{"formula": "unsupported (111) nanosheet comprising 5 cationic layers of orthorhombic Pca21-HfO2", "case": "polar c axis, coverage of 4 HF per 45 Å² on each face", "xc": "r²SCAN on r²SCAN+rVV10 geometries", "remark": "not checked against measurements; some molecules are loosely bound and turn easily; sensitive to the arrangement of H", "vacuum level offset ΔE_vac (positive polar face minus negative polar face) [eV]": -2.63}